Computed values

SrAg3In3 in No. 59 by r2SCAN meta-GGA → absorption cross section per unit volume of a small sphere in water from 400 to 700 nm 18 μm²/μm³, absorption cross section per unit volume of a small sphere in water from 700 to 1350 nm 3.6 μm²/μm³
Sn3Te2S in No. 71 by r2SCAN+rVV10 → absorption cross section per unit volume of a small sphere in water from 400 to 700 nm 9.1 μm²/μm³, absorption cross section per unit volume of a small sphere in water from 700 to 1350 nm 2.0 μm²/μm³
Sr2GaBi4 in No. 139 by r2SCAN+rVV10 → absorption cross section per unit volume of a small sphere in water from 400 to 700 nm 18 μm²/μm³, absorption cross section per unit volume of a small sphere in water from 700 to 1350 nm 2.9 μm²/μm³
SrCa2SnO in No. 123 by r2SCAN meta-GGA → absorption cross section per unit volume of a small sphere in water from 400 to 700 nm 11 μm²/μm³, absorption cross section per unit volume of a small sphere in water from 700 to 1350 nm 4.3 μm²/μm³
Zr2Ru5GeB2 in P4/mbm by r2SCAN meta-GGA → absorption cross section per unit volume of a small sphere in water from 400 to 700 nm 7.8 μm²/μm³, absorption cross section per unit volume of a small sphere in water from 700 to 1350 nm 4.4 μm²/μm³
Ti3Rh3Ge2Si in P-62m by r2SCAN meta-GGA → absorption cross section per unit volume of a small sphere in water from 400 to 700 nm 11 μm²/μm³, absorption cross section per unit volume of a small sphere in water from 700 to 1350 nm 4.5 μm²/μm³
CaIr4Si2 in P42/mnm by r2SCAN meta-GGA → absorption cross section per unit volume of a small sphere in water from 400 to 700 nm 11 μm²/μm³, absorption cross section per unit volume of a small sphere in water from 700 to 1350 nm 4.6 μm²/μm³
Ta2IrS6 in C2/m by r2SCAN+rVV10 → absorption cross section per unit volume of a small sphere in water from 400 to 700 nm 6.0 μm²/μm³, absorption cross section per unit volume of a small sphere in water from 700 to 1350 nm 4.5 μm²/μm³
Cu3Au in No. 194 by r2SCAN meta-GGA → absorption cross section per unit volume of a small sphere in water from 400 to 700 nm 23 μm²/μm³, absorption cross section per unit volume of a small sphere in water from 700 to 1350 nm 3.1 μm²/μm³
LaAgZnGe2 in No. 119 by r2SCAN meta-GGA → absorption cross section per unit volume of a small sphere in water from 400 to 700 nm 12 μm²/μm³, absorption cross section per unit volume of a small sphere in water from 700 to 1350 nm 6.2 μm²/μm³
La2Ir4AlSn3 in No. 115 by r2SCAN meta-GGA → absorption cross section per unit volume of a small sphere in water from 400 to 700 nm 17 μm²/μm³, absorption cross section per unit volume of a small sphere in water from 700 to 1350 nm 6.2 μm²/μm³
Ta7B4C4 in No. 71 by r2SCAN meta-GGA → absorption cross section per unit volume of a small sphere in water from 400 to 700 nm 11 μm²/μm³, absorption cross section per unit volume of a small sphere in water from 700 to 1350 nm 4.9 μm²/μm³
NiAs-type cobalt monoselenide in No. 194 by r2SCAN meta-GGA → absorption cross section per unit volume of a small sphere in water from 400 to 700 nm 31 μm²/μm³, absorption cross section per unit volume of a small sphere in water from 700 to 1350 nm 8.2 μm²/μm³
ScZrZn2 in No. 123 by r2SCAN meta-GGA → absorption cross section per unit volume of a small sphere in water from 400 to 700 nm 14 μm²/μm³, absorption cross section per unit volume of a small sphere in water from 700 to 1350 nm 4.6 μm²/μm³
TaV5S2 in No. 71 by r2SCAN meta-GGA → absorption cross section per unit volume of a small sphere in water from 400 to 700 nm 10 μm²/μm³, absorption cross section per unit volume of a small sphere in water from 700 to 1350 nm 4.2 μm²/μm³
Rh4IrPt3 in No. 12 by r2SCAN meta-GGA → absorption cross section per unit volume of a small sphere in water from 400 to 700 nm 7.3 μm²/μm³, absorption cross section per unit volume of a small sphere in water from 700 to 1350 nm 1.5 μm²/μm³
W5NiIr4 in P4/mmm by r2SCAN meta-GGA → absorption cross section per unit volume of a small sphere in water from 400 to 700 nm 9.2 μm²/μm³, absorption cross section per unit volume of a small sphere in water from 700 to 1350 nm 4.2 μm²/μm³
YScAs2 in No. 166 by r2SCAN meta-GGA → absorption cross section per unit volume of a small sphere in water from 400 to 700 nm 12 μm²/μm³, absorption cross section per unit volume of a small sphere in water from 700 to 1350 nm 3.7 μm²/μm³
SrRh6Bi4 in No. 187 by r2SCAN meta-GGA → absorption cross section per unit volume of a small sphere in water from 400 to 700 nm 16 μm²/μm³, absorption cross section per unit volume of a small sphere in water from 700 to 1350 nm 4.7 μm²/μm³
Zr3Co2NiAl3 in P-62m by r2SCAN meta-GGA → absorption cross section per unit volume of a small sphere in water from 400 to 700 nm 12 μm²/μm³, absorption cross section per unit volume of a small sphere in water from 700 to 1350 nm 2.9 μm²/μm³
Zr8Sb in No. 139 by r2SCAN meta-GGA → absorption cross section per unit volume of a small sphere in water from 400 to 700 nm 14 μm²/μm³, absorption cross section per unit volume of a small sphere in water from 700 to 1350 nm 4.4 μm²/μm³
Mg4ZrAu5 in No. 123 by r2SCAN meta-GGA → absorption cross section per unit volume of a small sphere in water from 400 to 700 nm 16 μm²/μm³, absorption cross section per unit volume of a small sphere in water from 700 to 1350 nm 3.0 μm²/μm³
BaRh2Zn3 in Cmcm by r2SCAN meta-GGA → absorption cross section per unit volume of a small sphere in water from 400 to 700 nm 25 μm²/μm³, absorption cross section per unit volume of a small sphere in water from 700 to 1350 nm 4.8 μm²/μm³
B2 uranium monobismuthide by r2SCAN+rVV10 → absorption cross section per unit volume of a small sphere in water from 400 to 700 nm 13 μm²/μm³, absorption cross section per unit volume of a small sphere in water from 700 to 1350 nm 4.7 μm²/μm³
Zr2RhGa2 in No. 12 by r2SCAN meta-GGA → absorption cross section per unit volume of a small sphere in water from 400 to 700 nm 16 μm²/μm³, absorption cross section per unit volume of a small sphere in water from 700 to 1350 nm 5.3 μm²/μm³
Hf5NiSn3 in No. 193 by r2SCAN meta-GGA → absorption cross section per unit volume of a small sphere in water from 400 to 700 nm 13 μm²/μm³, absorption cross section per unit volume of a small sphere in water from 700 to 1350 nm 6.6 μm²/μm³
CrRu3Si2 in P4/mmm by r2SCAN meta-GGA → absorption cross section per unit volume of a small sphere in water from 400 to 700 nm 9.6 μm²/μm³, absorption cross section per unit volume of a small sphere in water from 700 to 1350 nm 3.9 μm²/μm³
SrIn6 in No. 125 by r2SCAN meta-GGA → absorption cross section per unit volume of a small sphere in water from 400 to 700 nm 9.9 μm²/μm³, absorption cross section per unit volume of a small sphere in water from 700 to 1350 nm 3.2 μm²/μm³
BiPd3O6 in No. 65 by r2SCAN meta-GGA → absorption cross section per unit volume of a small sphere in water from 400 to 700 nm 14 μm²/μm³, absorption cross section per unit volume of a small sphere in water from 700 to 1350 nm 7.3 μm²/μm³
CaZrSb in No. 129 by r2SCAN+rVV10 → absorption cross section per unit volume of a small sphere in water from 400 to 700 nm 12 μm²/μm³, absorption cross section per unit volume of a small sphere in water from 700 to 1350 nm 5.3 μm²/μm³
MoCrMnGa in F-43m by r2SCAN meta-GGA → absorption cross section per unit volume of a small sphere in water from 400 to 700 nm 9.5 μm²/μm³, absorption cross section per unit volume of a small sphere in water from 700 to 1350 nm 3.9 μm²/μm³
ZnAs in Cm by r2SCAN meta-GGA → absorption cross section per unit volume of a small sphere in water from 400 to 700 nm 6.8 μm²/μm³, absorption cross section per unit volume of a small sphere in water from 700 to 1350 nm 2.0 μm²/μm³